DFT results

Si (Fd-3m), In on Si's site at the Lomer edge dislocation, Burgers vector 1/2⟨110⟩, line along ⟨110⟩, glide plane (001), core structure: 5/7 ring, one defect per 15.4 Å of line by HSE06 on r²SCAN geometries (remark: the same calculation in r2SCAN missed its lab check; the crystal between the cell's cores is strongly sheared) => defect–dislocation binding energy for q = -1, positive for attraction 1.54 eV